Q: What does Boltzmann equation in the hybrid HSE06 give for orthorhombic Ca3Nb2O12Ta4 in Cmm2 (temperature: 300)?
A: The mean width of the phonons, as a share of their frequency, in HSE06 at 300 K is 0.5 % and the share of the lattice thermal conductivity that is tunnelling between modes at 300 K by the Boltzmann equation in HSE06 is 3.63 %.

Q: What does Boltzmann equation in the hybrid HSE06 give for hexagonal barium nickelate in P6_3cm (temperature: 300)?
A: The mean width of the phonons, as a share of their frequency, in HSE06 at 300 K is 1.4 % and the share of the lattice thermal conductivity that is tunnelling between modes at 300 K by the Boltzmann equation in HSE06 is 6.43 %.

Task: estimate the Boltzmann equation in the hybrid HSE06 result for SrAgCuSiTe4 in P31 (temperature: 300).
Answer: mean width of the phonons, as a share of their frequency, in HSE06 at 300 K 11.7 %

Task: estimate the Boltzmann equation in the hybrid HSE06 result for Cu3FeTa3O12 in R-3 (temperature: 300).
Answer: mean width of the phonons, as a share of their frequency, in HSE06 at 300 K 1.8 % and share of the lattice thermal conductivity that is tunnelling between modes at 300 K by the Boltzmann equation in HSE06 6.89 %

Task: estimate the Boltzmann equation in the hybrid HSE06 result for orthorhombic GaMnO3 in Pmma (temperature: 300).
Answer: mean width of the phonons, as a share of their frequency, in HSE06 at 300 K 3.0 % and share of the lattice thermal conductivity that is tunnelling between modes at 300 K by the Boltzmann equation in HSE06 3.94 %

Task: estimate the Boltzmann equation in the hybrid HSE06 result for CuZnF4 in C2/m (temperature: 300).
Answer: mean width of the phonons, as a share of their frequency, in HSE06 at 300 K 3.7 % and share of the lattice thermal conductivity that is tunnelling between modes at 300 K by the Boltzmann equation in HSE06 7.60 %